First-principles data

Q: What does r2SCAN meta-GGA give for Yb3LuNiCu3Sn4 [Pmc21]?
A: The energy of formation is -0.6 eV per atom.

Q: What does r²SCAN0 give for BaCa7Te8F48 [I4mm]?
A: The volume is 20 Å³ per atom.

Task: estimate the r²SCAN+rVV10 result for Zn3AsTe2 [Pbca].
Answer: energy of formation -0.3 eV per atom

Q: What does r2SCAN meta-GGA give for VTi3CaSiN3 [Cmcm]?
A: The density is 4.22 g/cm³, the energy above competing phases is 82 meV/atom, the cohesive energy is 5.83 eV/atom and the states at Fermi level is 0.35 per eV per atom.